{"compound": "yttrium ruthenium selenide (Y3RuSe2)", "space_group": "Immm, #71", "method": "r2SCAN", "density ρ [g/cm^3]": 6.04, "formation energy with respect to competing phases [meV atom⁻¹]": 92, "E_coh per atom [eV per atom]": 5.35, "D(EF) [per eV per atom]": 0.55}
{"compound": "Mg1 S4 Sb2", "space_group": "C2/m, #12", "method": "r²SCAN+rVV10", "density ρ [g/cm^3]": 3.64, "E_coh per atom [eV per atom]": 3.52}